{"compound": "As2Se3", "space_group": "C2/m", "system": "W_i center", "method": "r2SCAN+rVV10", "nearest-neighbour distance d_NN of W (neighbour: Se), charge +5 [angstrom]": 2.40, "nearest-neighbour distance d_NN of W (neighbour: Se), charge +4 [angstrom]": 2.44, "nearest-neighbour distance d_NN of W (neighbour: Se), charge +2 [angstrom]": 2.28, "nearest-neighbour distance d_NN of W (neighbour: Se), charge 0 [angstrom]": 2.34, "nearest-neighbour distance d_NN of W (neighbour: Se), charge -2 [angstrom]": 2.35}
{"compound": "GeAsSe", "space_group": "Pnna", "system": "W_i center", "method": "DD-RSH-CAM", "remark": "this charge state isn't settled", "nearest-neighbour distance d_NN of W (neighbour: Se), charge +4 [angstrom]": 2.42, "nearest-neighbour distance d_NN of W (neighbour: As), charge +2 [angstrom]": 2.36, "nearest-neighbour distance d_NN of W (neighbour: As), charge +1 [angstrom]": 2.38, "nearest-neighbour distance d_NN of W (neighbour: Ge), charge 0 [angstrom]": 2.47, "nearest-neighbour distance d_NN of W (neighbour: Se), charge -1 [angstrom]": 2.24, "nearest-neighbour distance d_NN of W (neighbour: Se), charge -2 [angstrom]": 2.26}